DFT results

| formula | symmetry | theory | absorption cross section per unit volume of a small sphere in water from 400 to 700 nm [μm²/μm³] | absorption cross section per unit volume of a small sphere in water from 700 to 1350 nm [μm²/μm³] |
|---|---|---|---|---|
| orthorhombic SiTa | Immm | r²SCAN | 12 | 4.1 |
| Ca3Zn8Sn3 | Immm | r²SCAN | 14 | 3.7 |
| orthorhombic Ni<sub>4</sub>YZn | Cmmm | r²SCAN | 19 | 4.5 |
| orthorhombic InSiY | Cmcm | r²SCAN | 17 | 5.2 |
| orthorhombic Ba<sub>3</sub>Ge<sub>2</sub>Sb<sub>2</sub> | Immm | r²SCAN+rVV10 | 13 | 6.9 |
| Ba3Mn2ScO9 | P-3m1 | r²SCAN+U | 8.1 | 1.1 |
| orthorhombic IrLaSc | Pnma | r²SCAN | 15 | 6.8 |
| rhombohedral CuLaPd<sub>4</sub>Zn<sub>2</sub> | R-3m | r²SCAN | 21 | 4.6 |
| hexagonal PdSn | P6<sub>3</sub>/mmc | r²SCAN | 18 | 6.2 |
| TaVRh | Amm2 | r²SCAN | 9.7 | 3.4 |
| orthorhombic B<sub>4</sub>La<sub>2</sub>Rh<sub>5</sub> | Fmmm | r²SCAN | 15 | 4.5 |
| LaPt2GeSi | P4/nmm | r²SCAN | 22 | 6.2 |
| orthorhombic GeSe<sub>4</sub>Th<sub>5</sub> | Immm | r²SCAN+rVV10 | 29 | 6.9 |
| orthorhombic LaPtSiZn<sub>2</sub> | Imm2 | r²SCAN | 22 | 5.6 |
| monoclinic Al<sub>7</sub>Ga<sub>5</sub> | C2/m | r²SCAN | 1.5 | 0.40 |
| orthorhombic BBe<sub>5</sub>Ni<sub>6</sub> | Cmmm | r²SCAN | 21 | 6.2 |
| orthorhombic BaGa<sub>3</sub>Pd | Cmcm | r²SCAN | 22 | 5.0 |
| tetragonal GeHfSe | P4/nmm | r²SCAN | 11 | 6.7 |
| hexagonal AsGe<sub>2</sub>Ru<sub>3</sub>Sc<sub>3</sub> | P-62m | r²SCAN | 11 | 5.2 |
| Ti3Ir5 | Cmmm | r²SCAN | 6.8 | 3.0 |
| tetragonal Ba<sub>2</sub>BiPt<sub>4</sub>Sb<sub>3</sub> | P-4m2 | r²SCAN+rVV10 | 23 | 7.3 |
| hexagonal CaGa<sub>4</sub>Mg | P-6m2 | r²SCAN | 7.9 | 2.4 |
| trigonal In<sub>2</sub>Pt<sub>2</sub>Zn | P-3m1 | r²SCAN | 17 | 8.1 |
| tetragonal As<sub>3</sub>Ba<sub>2</sub>GaPd<sub>4</sub> | P-4m2 | r²SCAN | 29 | 7.5 |